- melt-quenched amorphous silicon magnesium yttrium boron oxide (Si₀.₅₉Mg₀.₃Y₀.₀₆B₀.₀₅O₁.₆₄₅): r2SCAN with HSE06's shift (remark: a learned potential made the glass) theoretical Tauc gap 6.39 eV, refractive index at 633 nm 1.589
- melt-quenched amorphous Nb-Ga-Ti-O (cation ratio Nb:Ga:Ti = 78:15:7): r2SCAN with HSE06's shift (remark: a learned potential made the glass) theoretical Tauc gap 4.19 eV, refractive index at 633 nm 2.131
- amorphous In45Sn30Ga15Al10 oxide: r2SCAN (remark: a learned potential made the glass) static dielectric constant 15.3
- amorphous Ge18Si10As9Te51.7Se11.3: a learned potential density 4.771 g/cm³, number density 29.47 atoms/nm³, mean coordination 2.698
- amorphous Ta44Zr37Hf19 oxide: r2SCAN with HSE06's shift (remark: a learned potential made the glass) theoretical Tauc gap 4.94 eV, refractive index at 633 nm 2.096
- melt-quenched amorphous hafnium yttrium aluminum silicon oxide (Hf₀.₅Y₀.₂₅Al₀.₁₇Si₀.₀₈O₁.₇₉): r2SCAN with HSE06's shift (remark: a learned potential made the glass) theoretical Tauc gap 5.74 eV, refractive index at 633 nm 1.956
- melt-quenched amorphous tantalum lanthanum oxide (Ta₀.₆₈La₀.₃₂O₂.₁₈): r2SCAN+rVV10 (remark: a learned potential made the glass) density 7.374 g/cm³, Young's modulus 84.1 GPa, mean coordination of the cations 6.27, mean bond length 2.173 Å, formation energy -3.29 eV/atom
- melt-quenched amorphous indium gallium germanium oxide (In₀.₆₉Ga₀.₂₃Ge₀.₀₈O₁.₅₄): r2SCAN (remark: a learned potential made the glass) static dielectric constant 14.1
- amorphous Hf59Y23Zr11Si7 oxynitride with 14% N: r2SCAN (remark: a learned potential made the glass) static dielectric constant 19.3
- melt-quenched amorphous 56.5MgO·38.7SiO2·4.7Ta2O5: a learned potential density 3.391 g/cm³, number density 80.16 atoms/nm³, mean coordination of the cations 4.637
- melt-quenched amorphous Hf-Zr-Al-O (cation ratio Hf:Zr:Al = 84:11:5): r2SCAN with HSE06's shift (remark: a learned potential made the glass) theoretical Tauc gap 5.32 eV, refractive index at 633 nm 2.107
- melt-quenched amorphous (Ti₀.₅₁Hf₀.₄₉)O₂: r2SCAN+rVV10 (remark: a learned potential made the glass) density 6.753 g/cm³, Young's modulus 133 GPa, mean coordination of the cations 6.05, mean bond length 2.027 Å, formation energy -3.51 eV/atom
- melt-quenched amorphous S-Ge (43 at.% Ge, balance S): r2SCAN (remark: a learned potential made the glass) static dielectric constant 12.4
- melt-quenched amorphous 36.3Nb2O5·34.1GeO2·11.9La2O3·17.8TiO2: r2SCAN with HSE06's shift (remark: a learned potential made the glass) theoretical Tauc gap 4.41 eV, refractive index at 633 nm 2.076
- melt-quenched amorphous Ge₂Si₅Se₃: r2SCAN+rVV10 (remark: a learned potential made the glass) density 3.645 g/cm³, Young's modulus 61.9 GPa, mean coordination 3.38, mean bond length 2.375 Å, formation energy -0.0384 eV/atom
- melt-quenched amorphous aluminum titanium hafnium tantalum oxide (Al₀.₃₃Ti₀.₃Hf₀.₂₆Ta₀.₁₁O₁.₈₉): r2SCAN with HSE06's shift (remark: a learned potential made the glass) theoretical Tauc gap 4.27 eV, refractive index at 633 nm 2.069